Simulation summary

* (11-20)-oriented SrMg2N2 surface in No. 164, 3.6 Å thick film: DFT (PBE) valence band maximum below the vacuum level 3.13 eV
* alpha-SnO in P4/nmm, sheet, 2 layers: DFT-LDA valence band maximum below the vacuum level 4.65 eV; vs measured: SnO (P4/nmm): ionisation energy = 4.65 eV (film, p-type, measured in air, photoelectron spectroscopy in air)
* rhombohedral BN, two-dimensional structure, 2 monolayers: DFT-LDA (remark: doubtful) valence band maximum below the vacuum level 6.11 eV
* (11-20)-oriented ScGaN2 surface in No. 156, 10.1 Å thick film: HSE03 valence band maximum below the vacuum level 4.81 eV
* MgSiO3 in C2/m, (100) surface, 15.5 Å film: DFT (PBE) valence band maximum below the vacuum level 6.48 eV
* CdBiO2Cl in P21/m, sheet, 1 layer: HSE06@PBE valence band maximum below the vacuum level 7.79 eV
* BiSbSeTe2 in No. 11, two-dimensional structure, 2 monolayers: SCAN valence band maximum below the vacuum level 4.98 eV
* tetragonal BaSnF4, two-dimensional structure, 2 monolayers: PBE+D3(BJ) valence band maximum below the vacuum level 5.56 eV
* (110)-oriented chalcopyrite MgSnAs2 surface, 8.7 Å thick film: HSE06@PBE valence band maximum below the vacuum level 5.54 eV
* InGa2Al3As6 in Cm, (010) surface, 12.2 Å film: DFT (PBEsol) valence band maximum below the vacuum level 5.17 eV
* 1T-PtSe2 in No. 164, two-dimensional structure, 1 monolayer: DFT-LDA valence band maximum below the vacuum level 6.06 eV
* InGaS2 in No. 186, two-dimensional structure, 3 monolayers: PBE+D3(BJ) (remark: doubtful) valence band maximum below the vacuum level 6.30 eV